Within r²SCAN+rVV10, Zn_4 cluster adsorbed on a freestanding MoS$_2$ monolayer with a top-side S vacancy concentration of 1/16 (energetically preferred 3D or upright adsorption geometry) is found to have a shortest Zn-Zn bond length in the cluster of 2.35 Å, a closest contact with a surface S atom of 2.50 Å, an overall charge state of the cluster from Bader charge analysis of 0.84 e, a total Hirshfeld spin moment of the cluster of 0.2 Bohr magnetons and an E$_{adh}$ (vs. isolated cluster at its as-adsorbed geometry, positive if bound) of 3.90 eV.
a 6-atom Zn cluster on Cu(100) (lowest heaped or upright form) was studied in r²SCAN+rVV10, where its shortest Zn-Zn bond length in the cluster equals 2.50 Å, its closest contact with a surface Cu atom equals 2.41 Å, its overall charge state of the cluster from Bader charge analysis equals 0.57 e, its total Hirshfeld spin moment of the cluster equals 0.0 Bohr magnetons and its E$_{adh}$ (vs. isolated cluster at its as-adsorbed geometry, positive if bound) equals 9.00 eV.
Zn_5 adsorbed on the (2×2) O(hcp)/Ru(0001) surface at 0.25 ML O coverage (lowest-energy structure lying parallel to the surface) was studied in r²SCAN+rVV10 (remark: the slab's magnetism may be an artefact), where its shortest Zn-Zn bond length in the cluster equals 2.52 Å, its closest contact with a surface Ru atom equals 2.50 Å, its overall charge state of the cluster from Bader charge analysis equals 1.19 e, its total Hirshfeld spin moment of the cluster equals 0.0 Bohr magnetons and its E$_{adh}$ (vs. isolated cluster at its as-adsorbed geometry, positive if bound) equals 7.86 eV.
the NiAl(110)-supported Zn_4 cluster (bare support) (energetically preferred 3D or upright adsorption geometry) was studied in r²SCAN+rVV10, where its shortest Zn-Zn bond length in the cluster equals 2.42 Å, its closest contact with a surface Ni atom equals 2.33 Å, its overall charge state of the cluster from Bader charge analysis equals 0.08 e, its total Hirshfeld spin moment of the cluster equals 0.0 Bohr magnetons and its E$_{adh}$ (vs. isolated cluster at its as-adsorbed geometry, positive if bound) equals 5.40 eV.
cluster of 2 Zn atoms on Rh(111) (energetically preferred 3D or upright adsorption geometry) was studied in DFT-PBEsol, where its shortest Zn-Zn bond length in the cluster equals 2.46 Å, its closest contact with a surface Rh atom equals 2.50 Å, its overall charge state of the cluster from Bader charge analysis equals 0.45 e, its total Hirshfeld spin moment of the cluster equals 0.0 Bohr magnetons and its E$_{adh}$ (vs. isolated cluster at its as-adsorbed geometry, positive if bound) equals 2.66 eV.